Hf₃TaO [Pm3̄m, cubic] by DFT (r2SCAN) -> mass that the first step takes up as Mg 1.7 %
CsY₃ThNi₃C₉ [Pmn2₁, orthorhombic] by DFT (r2SCAN) -> mass that the first step takes up as Mg 58.4 %
ScNbGaC [P6̄m2, hexagonal] by DFT (r2SCAN) -> mass that the first step takes up as Mg 2.2 %
KY₂NiC₅ [Pmn2₁, orthorhombic] by DFT (r2SCAN) -> mass that the first step takes up as Mg 53.1 %